Q: What does HSE06 give for Cd₂SSe (space group P3m1) ((11-20) biaxial strain, ε∥ = +3%, ε⊥ = 0)?
A: The calculated smallest direct gap is 1.214 eV.